DFT results

Crystal, Space group, System, Theory, Remark, Result
ordered In0.25Al0.75P0.75As0.25, No. 156, in the GaAl3P3As lattice, r²SCAN, -, static dielectric constant κ 10
TaCr2, No. 227, +2.25% isotropic strain within the (111) plane, optB88-vdW, -, calculated electronic band gap 0.0 eV
BeHgSn2As4, I-42m, -, MACE-MPA-0 (machine-learned potential), -, atomic volume 26 Å3/atom
MgScPdCu, No. 216, -, r²SCAN, -, electronic density of states near the Fermi level (within about 0.2 eV) 0.603 states/eV per atom; mean Fermi velocity ⟨vF⟩ 6.061 10⁵ m/s; direction-averaged Drude plasma frequency 6.338 eV; (ρλ)_avg over directions 8.529 10⁻¹⁶ Ω m²
CrGe4, Im-3m, -, HSE, -, lowest optical phonon frequency at Γ (imaginary shown as negative) -62.64 cm-1
CaLaIrIn, No. 38, -, MS1, -, atomic volume 27 Å3/atom
Au2N2C2SO, No. 6, -, HSE06+D3, without LO-TO splitting, highest Γ-point phonon frequency 2327 cm-1
CaZrHf2O7, No. 5, +2% isotropic strain within the (001) plane, HSE06+BSE, -, binding energy Eb of the lowest-energy direct exciton 0.895 eV; energy of the lowest optically active exciton 5.303 eV; refractive index at 589 nm including excitonic effects 2.013